{"formula": "N_O + H near the interface of amorphous Al2O3 on amorphous InGaZnO4", "case": "z = 6.5 Å into amorphous InGaZnO4, with z = 0 at interface 1", "xc": "HISS", "remark": "one site in one model; a metastable level in HSE06; the passivant doesn't stay bonded at the defect; includes a wider rearrangement of the stack; an unsure charge correction; the same calculation in HSE06 missed its lab check", "transition level above valence band of amorphous InGaZnO4 (+4/+3) [eV]": 2.39}